DFT results

As measured, TiO2 (Pbca) has a formation enthalpy of -941.8 kJ/mol (brookite, 298 K). orthorhombic I TiO2 was studied in r2SCAN, where its energy of formation equals -3.27 eV per atom.

CdIn4C4H10F12 in R3m was studied in HSE06, where its computed least direct gap equals 1.47 eV and its computed band gap with spin-orbit coupling equals 1.19 eV.

hexagonal NbBeB(11-21) in P-6m2, no. 187 was studied in r2SCAN, where its work function equals 4.24 eV.

Experiment gives V2O3 (monoclinic) an ordered moment of 1.2 μB (for V, low-temperature phase). monoclinic V2O3 in P2_1/c, no. 14 was studied in r2SCAN+U, where its largest atomic moment equals 1.52 μB, its magnetisation equals 0.00 T and its lead of parallel spins over the best other order equals -1 meV per magnetic atom.